Computed values

Within r2SCAN+rVV10, CsNaZr₅Ni₄Cu₂Sn₆ (P3m1, no. 156) is found to have a heat of formation of -0.56 eV/atom.
Within DFT-r2SCAN, Sm₁₈Si₄As₁₇ (R-3m, no. 166) is found to have a heat of formation of -1.60 eV/atom.
SrCu9Si4 (I4/mcm) was studied in DFT-r2SCAN, where its heat of formation equals -0.24 eV/atom.
Within DFT-r2SCAN, PtZn₂Al₄ (Cmcm, no. 63) is found to have a heat of formation of -0.34 eV/atom.